{"compound": "AgHg2BS4", "space_group": "Pmn21", "system": "interstitial H, in the growth that favours it most", "method": "r2SCAN with HSE06 band edges", "ΔHf (EF = E_VBM + Eg/2) [eV]": 0.75}
{"compound": "wurtzite GaN", "space_group": "P6₃mc", "system": "Mg_Ga-P_N complex", "method": "HSE06", "remark": "Mg_Ga–P_N can rearrange into a lower defect; shallow levels aren't counted", "minimum stable charge [e]": -1}
{"compound": "wurtzite AlN", "system": "Hf_Al-Nᵢ complex", "method": "r2SCAN", "metastable (0/-) defect level above the top of the valence band [eV]": 4.56, "metastable (-/2-) defect level above the top of the valence band [eV]": 2.94}
{"compound": "Ta₂Ni₃S₈", "space_group": "Pbam", "system": "(010) surface plane, S-terminated, with Ni and S beneath, from the bulk band edges", "method": "r2SCAN", "EA [eV]": 5.15}
{"compound": "Cd₂GeSiP₄", "space_group": "I4̄", "system": "(110) surface plane, P-terminated, with CdSi beneath, from the bulk band edges", "method": "r2SCAN", "EA [eV]": 3.89}
{"compound": "Y2Pt", "space_group": "Pnma", "system": "neutral Y vacancy, site 4c at 0.01 0.25 0.17, Y-rich", "method": "r2SCAN", "formation energy before relaxation [eV]": 2.83, "variation of the total magnetic moment [Bohr magnetons]": 0.0}
{"compound": "Sr₃Ni", "space_group": "Cmcm", "method": "r2SCAN+rVV10", "Sr–Ni nearest-neighbor distance [Å]": 2.99}
{"compound": "Cu₂P₇", "space_group": "C2/m", "system": "Si_P, site 8j at 0.02 0.25 0.58, in the growth that favours it most", "method": "r2SCAN with HSE06 band edges", "formation energy in the 0 charge state with the Fermi level at the valence band maximum [eV]": 1.46, "formation energy in the -1 charge state with the Fermi level at the valence band maximum [eV]": 1.50}
{"compound": "KGdPdO₃", "space_group": "C2/m", "system": "(100) surface plane, O-terminated, with GdO beneath", "method": "r2SCAN", "outward relaxation of surface O atoms relative to the slab center [Å]": -0.04}
{"compound": "RbBiCr₄O₁₄", "space_group": "P2₁/c", "system": "Ba_Rb", "method": "HSE06", "remark": "further charges may be stable", "(+/0) defect level above the top of the valence band [eV]": 2.50, "(+/0) defect level below the bottom of the conduction band [eV]": 0.92}
{"compound": "Si₀.₁₂₁Sn₀.₈₇₉Se₂", "space_group": "P3̄m1", "system": "random solid solution", "method": "r2SCAN+rVV10", "atomic volume [A^3/atom]": 25.8}
{"compound": "arsenopyrite-type RuSbS", "system": "(001) surface plane, Sb-terminated, with S beneath, from the bulk band edges", "method": "HSE06", "VBM depth below vacuum [eV]": 5.12}
{"compound": "Al₅As₃S₃", "space_group": "Pmm2", "system": "Mg_Al, site 2g at 0 0.35 0.03", "method": "DD-RSH-CAM", "remark": "further charges may be stable", "(0/-) defect level above the top of the valence band [eV]": 0.59, "(0/-) defect level below the bottom of the conduction band [eV]": 2.08}
{"compound": "Li₃NbO₄", "space_group": "P2/c", "system": "Liᵢ", "method": "r2SCAN with HSE06 band edges", "remark": "further charges may be stable", "ZPL for capture of a valence-band hole (initial charge state 0) [eV]": 4.37, "E_rel (h⁺ capture at q = 0) [eV]": 1.26, "mean phonon energy ħω for hole capture at q = 0 [meV]": 66, "Huang–Rhys factor S (lower bound, hole capture, q = 0)": 19.1, "ΔEb (classical, nonradiative hole capture, q = 0) [eV]": 1.92, "Eem (radiative h⁺ capture, initial charge 0) [eV]": 3.11}
{"compound": "rock-salt TiC", "space_group": "Fm-3m", "system": "dilute O solute on C's site", "method": "r2SCAN", "dissolution energy at saturation [eV]": -0.30, "relaxation volume ΔV_rel [Å³ per solute atom]": -0.8}
{"compound": "HfMo₂O₈", "space_group": "P3̄1c", "system": "small electron polaron", "method": "r2SCAN+rVV10", "polaron binding energy [eV]": 0.38, "level depth from the CBM (E_CBM − E) [eV]": 1.37, "structural distortion energy ΔE_dist [eV]": 0.99}